Calculated properties

| formula | case | theory | remark | emission FWHM at 0 K for hole capture in charge state -1 [eV] |
|---|---|---|---|---|
| monoclinic hafnium oxide | interstitial Co atom, total magnetic moment 1 μB for q = 0 and 0 μB for q = -1 | r2SCAN | the host also self-traps holes; such values missed their lab check | 0.46 |